DFT results

r²SCAN gives the LaPd₂In(0001) surface [P6₃/mmc] (La termination above Pd) an electron work function of 2.27 eV.
r²SCAN gives the Eu₃NbO₆(001) surface [P2₁/c] (O termination above O and EuNb) an electron work function of 3.00 eV.
r²SCAN gives the MnIn₄SnS₈(101̄1) surface [R3m] (In termination above In and 4 S) an electron work function of 4.47 eV.
r²SCAN predicts that the (0001) surface of Cu3VTe3Se [R3m] (ending in V over 3 Te) has an electron work function of 4.40 eV.
r²SCAN predicts that the SrPd₂GaAl(101) surface [P4/nmm] (a half-occupied layer of Sr termination above PdGa) has an electron work function of 2.85 eV.
r2SCAN+rVV10 predicts that the Cu₂CdIn₂Se₅(001) surface [Cm] (a half-occupied layer of Se termination above CuSe) has an electron work function of 5.68 eV.
r2SCAN+rVV10 predicts that the Ag₂CdSnTe₄(110) surface [I4̄2m] (CdSnTe₂ termination above Ag₂Te₂) has an electron work function of 5.19 eV.
r2SCAN+rVV10 gives the SrBi₃(100) surface [Pm3̄m] (a half-occupied layer of Bi termination above SrBi) an electron work function of 4.12 eV.
r²SCAN gives the SrYPd₄In₂(101̄0) surface [P6̄m2] (2 In termination above YPd₂) an electron work function of 4.12 eV.
r²SCAN gives the TiMnFeGe(100) surface [F4̄3m] (MnFe termination above TiGe) an electron work function of 3.72 eV.
r²SCAN predicts that the (111) surface of MgAg2Zn [Fm-3m] (ending in half a plane of Mg over Ag) has an electron work function of 3.65 eV.
r²SCAN predicts that the Zr₆MnSe₂(112̄0) surface [P6̄2m] (2 Zr termination above MnSe₂) has an electron work function of 2.98 eV.
r²SCAN gives the CrPdP(101̄0) surface [P6̄2m] (Cr termination above P) an electron work function of 4.37 eV.
r²SCAN predicts that the Sr₄Ti₄O₁₁(100) surface [Amm2] (a half-occupied layer of Sr₂O termination above O) has an electron work function of 1.96 eV.
r²SCAN gives the MnCo₂Ga₃(103) surface [P4/mmm] (MnCoGa₂ termination above CoGa) an electron work function of 4.65 eV.
r²SCAN gives the SrPt₂Al(0001) surface [R3̄m] (a half-occupied layer of Al termination above Sr) an electron work function of 2.43 eV.
r²SCAN predicts that the ScInGa₂(100) surface [P4/mmm] (ScGa termination above InGa) has an electron work function of 3.48 eV.
r²SCAN gives the Ti₂Ag(101) surface [I4/mmm] (Ti termination above Ti) an electron work function of 3.60 eV.
r²SCAN predicts that the (100) surface of MgCu2-type SrAl2 [Fd-3m] (ending in 2 Al over Sr) has an electron work function of 3.51 eV.
r²SCAN gives the Sr₃YMg₄(101) surface [P4/mmm] (Sr termination above Mg and Y) an electron work function of 2.84 eV.
r2SCAN+rVV10 gives the La₂InBi₅(010) surface [Cmmm] (InBi₂ (out of InBi₃) termination above La) an electron work function of 4.32 eV.
r²SCAN predicts that the HfZrAu₂Ga₂(101̄1) surface [P6̄m2] (Ga termination above Hf) has an electron work function of 4.27 eV.
r²SCAN gives the DyOs₂Si₂(101) surface [I4/mmm] (a half-occupied layer of Dy termination above Os) an electron work function of 3.65 eV.
r²SCAN gives the SnMoO₄(100) surface [I4₁md] (O termination above SnMoO₂) an electron work function of 4.64 eV.